{"formula": "In4GaAlP6", "sg": "P3m1, trigonal", "case": "neutral P vacancy (site 4 of 6), 48-atom host supercell", "xc": "HSE", "remark": "doubtful", "net spin magnetization integrated over the cell [μ_B]": 0.000, "largest atomic spin magnetic moment [μ_B]": 0.000}
{"formula": "Mg2Cd3ZnTe6", "sg": "P-4m2, tetragonal", "case": "neutral Mg vacancy, 24-atom host supercell", "xc": "r²SCAN+D4", "remark": "doubtful: the moment doesn't fit the electron count, so bands are partly filled on this k-mesh", "net spin magnetization integrated over the cell [μ_B]": 1.856, "largest atomic spin magnetic moment [μ_B]": 0.258}
{"formula": "cotunnite HfO2", "sg": "Pnma, orthorhombic", "case": "Li atom occupying a Hf lattice site, 1-in-8 replacement", "xc": "BEEF-vdW", "net spin magnetization integrated over the cell [μ_B]": 2.996, "largest atomic spin magnetic moment [μ_B]": 0.437}
{"formula": "Cs2SnBrI3", "sg": "Immm, orthorhombic", "case": "neutral Sn vacancy, 35-atom host supercell", "xc": "r²SCAN", "remark": "doubtful", "net spin magnetization integrated over the cell [μ_B]": 0.500, "largest atomic spin magnetic moment [μ_B]": 0.062}
{"formula": "chalcopyrite ZnSnP2", "case": "W atom occupying a Sn lattice site, 1-in-8 replacement", "xc": "LDA", "remark": "doubtful: the moment doesn't fit the electron count, so bands are partly filled on this k-mesh", "net spin magnetization integrated over the cell [μ_B]": 1.116, "largest atomic spin magnetic moment [μ_B]": 0.490}
{"formula": "RbLiO", "sg": "Pnma, orthorhombic", "case": "As atom occupying an O lattice site, 1-in-8 replacement", "xc": "r²SCAN+D3(BJ)", "net spin magnetization integrated over the cell [μ_B]": 1, "largest atomic spin magnetic moment [μ_B]": 0.438}
{"formula": "GeSb2Te4", "sg": "R3m", "case": "Ti substituting for Sb (site 1 of 2), 1 in 8", "xc": "r²SCAN+rVV10", "net spin magnetization integrated over the cell [μ_B]": 1, "largest atomic spin magnetic moment [μ_B]": 1.012}
{"formula": "RbBeI3", "sg": "C2/m, monoclinic", "case": "neutral I vacancy (3-fold site), 30-atom host supercell", "xc": "GGA-PBEsol", "net spin magnetization integrated over the cell [μ_B]": 1, "largest atomic spin magnetic moment [μ_B]": 0.206}
{"formula": "LaNi2O4", "sg": "C2/c, monoclinic", "case": "Mg atom occupying a La lattice site, 1-in-4 replacement", "xc": "N12", "net spin magnetization integrated over the cell [μ_B]": 5.001, "largest atomic spin magnetic moment [μ_B]": 0.481}
{"formula": "TiMn2S6", "case": "neutral S vacancy (next to 2 Mn and 1 Ti) in a sheet, 27-atom host supercell", "xc": "r²SCAN", "net spin magnetization integrated over the cell [μ_B]": 19.99, "largest atomic spin magnetic moment [μ_B]": 3.595}
{"formula": "cubic CeO2", "case": "C atom occupying an O lattice site, 2.5% C-doped", "xc": "GGA-PBEsol", "net spin magnetization integrated over the cell [μ_B]": 2}
{"formula": "D0c Pt3Al", "case": "Mn atom occupying an Al lattice site, 1-in-8 replacement", "xc": "GGA-PBEsol", "net spin magnetization integrated over the cell [μ_B]": 4.172, "largest atomic spin magnetic moment [μ_B]": 3.764}
{"formula": "ordered Hg0.25Zn0.75S0.75Te0.25", "sg": "Cm, monoclinic", "case": "Li atom occupying a Hg lattice site, 1-in-4 replacement", "xc": "r²SCAN", "remark": "doubtful", "net spin magnetization integrated over the cell [μ_B]": 0.333, "largest atomic spin magnetic moment [μ_B]": 0.101}
{"formula": "ordered Ca2NBr0.5I0.5", "sg": "R-3m, rhombohedral", "case": "O atom occupying a Br lattice site, 1-in-4 replacement", "xc": "GGA-PBEsol", "remark": "doubtful: the moment doesn't fit the electron count, so bands are partly filled on this k-mesh", "net spin magnetization integrated over the cell [μ_B]": 0.720, "largest atomic spin magnetic moment [μ_B]": 0.397}
{"formula": "wurtzite-stannite MgCu2SiS4", "case": "Hf atom occupying a Cu lattice site, 1-in-8 replacement", "xc": "GGA-PBEsol", "net spin magnetization integrated over the cell [μ_B]": 1}
{"formula": "YCu2BiO2Se2", "sg": "P4mm", "case": "Ti substituting for Y, 1 in 4", "xc": "MS0", "net spin magnetization integrated over the cell [μ_B]": 0.999, "largest atomic spin magnetic moment [μ_B]": 0.859}
{"formula": "AgCuHgSiSe4", "sg": "I-4, tetragonal", "case": "In atom occupying a Hg lattice site, 1-in-4 replacement", "xc": "r²SCAN", "remark": "doubtful", "net spin magnetization integrated over the cell [μ_B]": 0.476, "largest atomic spin magnetic moment [μ_B]": 0.098}
{"formula": "ordered Sr0.25Ca0.75O", "sg": "Pm-3m, cubic", "case": "K atom occupying a Sr lattice site, 1-in-4 replacement", "xc": "GGA-PBEsol", "net spin magnetization integrated over the cell [μ_B]": 1, "largest atomic spin magnetic moment [μ_B]": 0.129}
{"formula": "RbCuMnTe2", "sg": "Imm2, orthorhombic", "case": "neutral antisite Te on the Mn sublattice, 30-atom host supercell", "xc": "GGA-PBEsol", "remark": "doubtful: it relaxed to a cell whose proportions differ from the given one's by over 8%", "net spin magnetization integrated over the cell [μ_B]": 5.001, "largest atomic spin magnetic moment [μ_B]": 3.825}
{"formula": "CrI3", "sg": "P-31m, trigonal", "case": "neutral I vacancy, 24-atom host supercell", "xc": "optB88-vdW", "net spin magnetization integrated over the cell [μ_B]": 19, "largest atomic spin magnetic moment [μ_B]": 3.399}
{"formula": "Y2I3", "sg": "C2/m, monoclinic", "case": "neutral I vacancy (site 3 of 3), 30-atom host supercell", "xc": "r²SCAN", "net spin magnetization integrated over the cell [μ_B]": 1, "largest atomic spin magnetic moment [μ_B]": 0.166}
{"formula": "Ba2WO5", "sg": "Pnma", "case": "Pt substituting for W, 1 in 4", "xc": "PBEsol+U", "net spin magnetization integrated over the cell [μ_B]": 2, "largest atomic spin magnetic moment [μ_B]": 0.667}
{"formula": "ordered In0.625Ga0.375P0.5As0.5", "sg": "R3m, rhombohedral", "case": "neutral P vacancy (site 1 of 4), 48-atom host supercell", "xc": "r²SCAN", "remark": "doubtful", "net spin magnetization integrated over the cell [μ_B]": 0.976}
{"formula": "Fr2RbLuF6", "sg": "Fm-3m, cubic", "case": "O atom occupying a F lattice site, 1-in-18 replacement", "xc": "BEEF-vdW", "net spin magnetization integrated over the cell [μ_B]": 1.002, "largest atomic spin magnetic moment [μ_B]": 0.722}